Computed values

At the PBE0 level, Lu$_{4}$HfO$_{8}$ (space group Cmc2$_{1}$, orthorhombic) (remark: without LO-TO splitting) shows a highest zone-center phonon of 669 cm⁻¹. According to Boltzmann transport at a constant relaxation time (r²SCAN's bands fitted to HSE06's, without spin-orbit coupling), LuBi (space group P$\bar{6}$m2, hexagonal) (temperature: 600, bands: hse06, doping: 20) has a Seebeck coefficient with 10²⁰ holes per cm³ at 600 K from the bands alone of 43 μV/K, a conductivity mass with 10²⁰ holes per cm³ at 600 K of 0.07 mₑ and a complexity factor with 10²⁰ holes per cm³ at 600 K of 6.0. According to r²SCAN, for the best-conducting or the mean polarisation, Sc$_{3}$Se$_{4}$ (space group Cmmm, orthorhombic) has an energy of the lowest plasmon for the best-conducting or the mean polarisation of 1.19 eV. According to r²SCAN+rVV10, Y$_{5}$SnS$_{4}$ (space group I4/m, tetragonal) has a width of the hyperbolic range of photon energy of 0.00 eV, a chroma C* of 4, a lightness L* of 60, a redness a* of -1, a yellowness b* of -4 and a least plasma energy over polarisations of 4.25 eV. At the r2SCAN meta-GGA level, CsKSb (space group Pnma, orthorhombic) shows an electronic permittivity by r2SCAN of 6.28. At the Boltzmann equation in r²SCAN+U level, Hg$_{4}$Fe$_{2}$In$_{3}$Cr$_{3}$O$_{16}$ (space group R$\bar{3}$m, rhombohedral) (temperature: 300) (remark: without scattering by spins) shows a mean lattice thermal conductivity in r2SCAN+U at 300 K of 3.37 W/(m K), a lattice thermal conductivity in its worst direction at 300 K by the Boltzmann equation in r2SCAN+U of 3.27 W/(m K) and a ratio of the best direction's lattice thermal conductivity to the worst's at 300 K by the Boltzmann equation in r2SCAN+U of 1.10. At the HSE06 hybrid DFT level, CdAlSbTe (space group R3m, rhombohedral) shows a calculated band gap of 1.8 eV. At the r2SCAN meta-GGA level, Zr$_{5}$Zn$_{3}$ (space group Im$\bar{3}$m, cubic) shows a formation energy of -0.2 eV per atom.